Simulation summary

Zr6IrPd5 in Immm by r2SCAN -> N(EF) 0.93 per eV per atom
CuMg14Zn in P-6m2 by r2SCAN -> reflectivity for light of wavelength 450 nm 90 %, reflectivity for light of wavelength 550 nm 90 %, reflectivity for light of wavelength 633 nm 89 %, reflectivity for light of wavelength 650 nm 89 %
ScHf2Co3 in P-3m1 by r2SCAN -> ⟨V_Bader⟩(Sc) 10.3 Å3, ⟨V_Bader⟩(Hf) 14.4 Å3, ⟨V_Bader⟩(Co) 18.4 Å3
RhY6Zn5 in Cmmm by r2SCAN -> second-order elastic constant C44 42.4 GPa, second-order elastic constant C55 43.4 GPa, second-order elastic constant C66 27.2 GPa
Ba3FeNb2O9 in C2/m by r2SCAN+U shifted to the HSE06 gap -> calculated absorption edge offset above Eg 0.42 eV, photon energy at which the direct absorption coefficient reaches 10 μm⁻¹ 4.46 eV, direct absorption coefficient at 589 nm 0.0066 per μm, ideal solar cell efficiency for a 0.5 μm thick absorber with direct absorption only 12.7 %
BiCs2Mg2P in P4mm by r2SCAN+rVV10 -> DOS effective mass md* of the conduction band 0.48 mₑ, CB effective density of states at 300 K 8.4e+18 per cm³, gap to the next-higher conduction band 0.22 eV, effective mass of holes 0.59 mₑ, hole DOS mass mdh 2.0 mₑ, effective density of states at the valence band edge at 300 K 7e+19 per cm³
KTl2UI6 in R3 by r2SCAN+U -> net spin moment 0.3 μB per atom
C17H11N3O3 in P21 by r2SCAN+rVV10 -> 2p orbital population per C atom (occupied states) 2.7, VBM-referenced center of mass of the occupied C 2p partial DOS -5.28 eV, 1s orbital population per H atom (occupied states) 0.7, VBM-referenced center of mass of the occupied H 1s partial DOS -6.08 eV, 2p orbital population per O atom (occupied states) 4.5, VBM-referenced center of mass of the occupied O 2p partial DOS -4.08 eV